| crystal | system | method | remark | calculated average energy of the spin-majority In s gap state, referenced to the valence-band maximum [eV] | calculated E_min − E_VBM of the majority-spin In s in-gap band [eV] | calculated E_top of the majority-spin In s gap level − E_VBM [eV] | majority-spin in-gap In s level occupation [%] | In projection of the majority-spin In s-like in-gap band [%] |
|---|---|---|---|---|---|---|---|---|
| ZnTe:In (F-43m, [In] = 1.1×10²¹ cm⁻³, 6.25% of the Zn sublattice) | non-SOC calculation, ordered array of charge-neutral dopants, undoped r2SCAN+rVV10 cell parameters | HSE06 on r2SCAN geometries | not checked against measurements; its carriers are neither clearly free nor bound | 1.89 | 1.76 | 1.93 | 100 | 34 |